Calculated properties

amorphous In-Ga-Zn oxide (In:Ga:Zn = 10:1:1), In atom (neighbours O at 2.08, 2.09 and 2.16 Å; H at 1.73 Å; nearest metal In at 3.35 Å; 1.73 Å from the defect) at an O vacancy holding one H (charge +1; as H on metal; the missing O was bonded to 4 In; nearest metals In at 2.0 Å, In at 2.5 Å, In at 2.6 Å, In at 3.4 Å and In at 4.2 Å) by HSE06 on r2SCAN geometries (remark: such values missed their lab check, which had only other elements; a learned potential made the glass) => quadrupole coupling constant C_Q of ¹¹⁵In -422 MHz, ηQ 0.66
amorphous oxide with a metal composition of In:Ga:Zn = 3:2:1, In atom (bonded to 5 O; 3.72 Å from the defect) at an O vacancy (charge 0; the missing O was bonded to 1 In and 2 Ga; nearest metals Ga at 1.5 Å, In at 1.9 Å, Ga at 2.2 Å, Ga at 3.4 Å and Ga at 3.5 Å) by DFT (r2SCAN) (remark: such values missed their lab check, which had only other elements; a learned potential made the glass) => quadrupole coupling constant C_Q of ¹¹⁵In 239 MHz, ηQ 0.28
amorphous InZnO_x (In/Zn = 2/1), In atom (bonded to 5 O; 3.41 Å from the defect) at an O vacancy with one H 2.7 Å away (charge -1; as H on metal; the missing O was bonded to 3 In and 1 Zn; the metals nearest to the vacant site are In at 1.5 Å, In at 2.1 Å, Zn at 2.2 Å, In at 2.4 Å and In at 3.7 Å) by LAK on r2SCAN geometries (remark: such values missed their lab check, which had only other elements; a learned potential made the glass; it may ionize in a larger cell; metals trap two of the electrons, and in HSE06 such forms are almost never as stable as charge +1) => quadrupole coupling constant C_Q of ¹¹⁵In -120 MHz
amorphous In-Zn oxide (In:Zn = 1:2), In atom (bonded to 6 O; 3.64 Å from the defect) at interstitial H (charge +1; as a hydroxyl; nearest metals Zn at 2.4 Å, Zn at 2.5 Å, Zn at 2.6 Å, Zn at 2.7 Å and In at 2.7 Å) by HSE06 on r2SCAN geometries (remark: such values missed their lab check, which had only other elements; a learned potential made the glass) => quadrupole coupling constant C_Q of ¹¹⁵In 99 MHz
amorphous InGaZnO4 of low density (4.75 g/cm³), In atom (bonded to 6 O; 3.64 Å from the defect) at interstitial H (charge +1; as a hydroxyl; nearest metals Ga at 2.4 Å, Zn at 2.6 Å, In at 2.7 Å, Ga at 3.2 Å and Zn at 3.3 Å) by HSE06 on r2SCAN geometries (remark: such values missed their lab check, which had only other elements; a learned potential made the glass; includes a lasting rearrangement of the glass) => quadrupole coupling constant C_Q of ¹¹⁵In -202 MHz
amorphous oxide with a metal composition of In:Ga:Zn = 2:1:3, In atom (bonded to 5 O at 2.10 to 2.18 Å), quenched structure 3, no defects by LAK on r2SCAN geometries (remark: such values missed their lab check, which had only other elements; a learned potential made the glass) => quadrupole coupling constant C_Q of ¹¹⁵In 204 MHz
amorphous oxide with a metal composition of In:Ga:Zn = 4:1:1, In atom (with a share of the trapped electrons; neighbours O at 2.09, 2.14, 2.15 and 2.20 Å; nearest metal In at 2.77 Å; 5.42 Å from the defect) at interstitial H (charge -1; as a hydroxyl; nearest metals Ga at 2.5 Å, Ga at 2.5 Å, In at 2.6 Å, In at 2.7 Å and In at 2.8 Å) by DFT (r2SCAN) (remark: such values missed their lab check, which had only other elements; a learned potential made the glass; the structure isn't a minimum in HSE06; metals trap two of the electrons, and in HSE06 such forms are almost never as stable as charge +1) => quadrupole coupling constant C_Q of ¹¹⁵In 312 MHz, ηQ 0.38
amorphous In-Ga oxide (In:Ga = 1:1), In atom (bonded to 5 O; 3.57 Å from the defect) at an O vacancy holding one H (charge +1; as H on metal; the missing O was bonded to 1 In and 2 Ga; nearest metals Ga at 1.9 Å, In at 2.3 Å, Ga at 2.8 Å, In at 3.5 Å and In at 3.6 Å) by LAK on r2SCAN geometries (remark: such values missed their lab check, which had only other elements; a learned potential made the glass) => quadrupole coupling constant C_Q of ¹¹⁵In 414 MHz
amorphous InZnO_x (In/Zn = 5/1), In atom (bonded to 6 O; 2.61 Å from the defect) (the higher in coupling of 2 such) at interstitial H (charge -1; as a hydroxyl; nearest metals Zn at 2.5 Å, In at 2.6 Å, In at 2.6 Å, In at 2.7 Å and In at 3.1 Å) by LAK on r2SCAN geometries (remark: such values missed their lab check, which had only other elements; a learned potential made the glass; it may ionize in a larger cell; metals trap two of the electrons, and in HSE06 such forms are almost never as stable as charge +1; includes a lasting rearrangement of the glass) => quadrupole coupling constant C_Q of ¹¹⁵In 149 MHz
amorphous InGaO_x (In/Ga = 2/1), In atom (with a share of the trapped electrons; neighbours O at 2.15, 2.15, 2.23, 2.25 and 2.33 Å; nearest metal In at 3.07 Å; 2.63 Å from the defect) at interstitial H (charge -1; as a hydroxyl; nearest metals In at 2.6 Å, In at 2.6 Å, Ga at 2.8 Å, Ga at 2.9 Å and In at 2.9 Å) by LAK on r2SCAN geometries (remark: such values missed their lab check, which had only other elements; a learned potential made the glass; it may ionize in a larger cell; metals trap two of the electrons, and in HSE06 such forms are almost never as stable as charge +1; includes a lasting rearrangement of the glass) => quadrupole coupling constant C_Q of ¹¹⁵In 146 MHz, ηQ 0.42
amorphous oxide with a metal composition of In:Ga:Zn = 2:3:1, In atom (with a share of the trapped electrons; neighbours O at 2.14, 2.15, 2.18 and 2.19 Å; nearest metal Ga at 2.68 Å; 1.75 Å from the defect) at an O vacancy (charge 0; the missing O was bonded to 1 In and 2 Ga; nearest metals Ga at 1.6 Å, In at 1.7 Å, Ga at 2.2 Å, Zn at 2.9 Å and In at 3.1 Å) by LAK on r2SCAN geometries (remark: such values missed their lab check, which had only other elements; a learned potential made the glass) => quadrupole coupling constant C_Q of ¹¹⁵In 219 MHz, ηQ 0.83
amorphous InGaO_x (In/Ga = 3/1), In atom (neighbours O at 2.05, 2.15, 2.21, 2.25 and 2.32 Å; H at 1.94 Å; nearest metal In at 3.01 Å; 1.94 Å from the defect) at an O vacancy holding one H (charge +1; as H on metal; the missing O was bonded to 4 In; nearest metals In at 2.2 Å, In at 2.4 Å, In at 2.6 Å, In at 2.7 Å and Ga at 2.9 Å) by LAK on r2SCAN geometries (remark: such values missed their lab check, which had only other elements; a learned potential made the glass) => quadrupole coupling constant C_Q of ¹¹⁵In -223 MHz, ηQ 0.49